{"compound": "dissociative electron capture by gaseous HfCl2(NH2)2 to form the HfCl2(NH2)⁻ anion and neutral NH2", "method": "r2SCAN-D4//ωB97X-D3(BJ)", "remark": "not checked against measurements", "Eth (thermochemical, 0 K) [eV]": 3.69}
{"compound": "dissociative attachment process e + SiH2F → F⁻ + SiH2 in the gas phase", "method": "r2SCAN-D4//ωB97X-D3(BJ)", "remark": "not checked against measurements", "Eth (thermochemical, 0 K) [eV]": 2.38}
{"compound": "dissociative electron capture by gaseous CF3CH2OH to form the CF3CH2⁻ anion and neutral OH", "system": "parent molecule: 2,2,2-trifluoroethanol", "method": "CCSD(T)//ωB97X-D3(BJ)", "remark": "not checked against measurements", "Eth (thermochemical, 0 K) [eV]": 2.60}
{"compound": "gas-phase dissociative electron attachment e⁻ + GeH(OMe)2 → Ge(OMe)2⁻ + H", "method": "ωB97M-V//ωB97X-D3(BJ)", "remark": "not checked against measurements", "Eth (thermochemical, 0 K) [eV]": 0.82}